First-principles data

crystal & symmetry & system & method & remark & result \\
\hline
Sc$_2$BaS$_2$Se$_2$ & Cccm & - & LAK & doubtful: it includes the strain energy of another functional's geometry & enthalpy of formation -2.02 eV atom⁻¹ \\
Al$_4$Ni$_5$Ti & P4/mmm & in the ScNi$_5$Al$_4$ lattice & HISS+SOC & - & average DOS within approximately ±0.2 eV of the Fermi level 0.359 states/eV per atom \\